[r2SCAN+D3(BJ)] Zr2TiS6 [P-3m1, no. 164], N-on-S substitution (N_S) (site 2 of 3), 1 in 24 (remark: doubtful): ΔE_sub = 1.9 eV
[HSE06 hybrid DFT] MoPtNi2 [I4/mmm, no. 139]: density of electronic states g(E) within roughly 0.4 eV on either side of the Fermi level = 0.550 states/eV per atom
[r2SCAN+SOC] HfIrIn [P-62m, no. 189], (10-10)-oriented surface, 8.8 Å film: surface energy γ = 1.9 J/m2
[r2SCAN meta-GGA] SnO2 [Pnma, no. 62], neutral interstitial H atom (H_i), 48-atom cell: largest displacement magnitude among host-lattice atoms = 0.187 angstrom